Simulation summary

Task: estimate the DFT (PBEsol) result for a (11-20) slab of hexagonal Au3Pt in P-6m2 (5.6 Å thick film).
Answer: work function 5.2 eV

Task: estimate the HSE12s result for a (1 0 0) slab of orthorhombic AlIr2Mg2 in Immm (7.8 Å thick film).
Answer: work function 4.2 eV

Q: What does r2SCAN+rVV10 give for a (11-20) slab of rhombohedral AuNiSn6 in R-3 (12.7 Å thick film)?
A: The work function is 4.4 eV.

Q: What does DFT (r2SCAN) give for a (1 0 0) slab of tetragonal Ge2WZr2 in P4/mbm (6.8 Å thick film)?
A: The work function is 4.0 eV.

Task: estimate the DFT (r2SCAN) result for the (11-20) surface of PdCuSn2 in P-3m1 (4.1 Å film) (remark: doubtful).
Answer: work function 4.5 eV

Task: estimate the DFT-LDA result for a (1 1 0) slab of tetragonal C3Hf2Zr in I4/mmm (9.3 Å thick film).
Answer: work function 4.3 eV

Q: What does r2SCAN+SOC give for a (0 1 0) slab of monoclinic S2Sc3Te2 in C2/m (9.4 Å thick film)?
A: The work function is 4.0 eV.

Task: estimate the optPBE-vdW result for a (1 0 0) slab of tetragonal Pt2RhZn in I4/mmm (5.8 Å thick film).
Answer: work function 5.4 eV

Task: estimate the DFT-LDA result for a (1 1 0) slab of tetragonal Co8Ta in I4/mmm (10.6 Å thick film).
Answer: work function 4.6 eV

Task: estimate the DFT (PBEsol) result for a (100) film of CGe2Mo2Y2 (thickness t ≈ 9 Å (ordered-cell indices)).
Answer: work function 3.6 eV

Task: estimate the r2SCAN+rVV10 result for the Ni_Rh defect in a sheet of AlCl6Rh (1 of 4 replaced).
Answer: work function 7.2 eV

Q: What does mTASK give for a (10-10) slab of D019 AlNi3 (8.7 Å thick film) (remark: doubtful)?
A: The work function is 4.3 eV.

Q: What does DFT (r2SCAN) give for the (10-10) surface of NbMo2 in P-3m1 (15.5 Å film)?
A: The work function is 3.9 eV.

Task: estimate the DFT (PBEsol) result for a (0 1 0) slab of orthorhombic Co2LaZn5 in Immm (10.8 Å thick film).
Answer: work function 4.1 eV

Q: What does r2SCAN+rVV10+SOC give for a (11-20) slab of hexagonal AsAuCa in P-6m2 (10.8 Å thick film)?
A: The work function is 3.9 eV.

Q: What does DFT (PBEsol) give for a (0 0 1) slab of monoclinic Ag2Au3In2 in C2/m (13.2 Å thick film)?
A: The work function is 4.1 eV.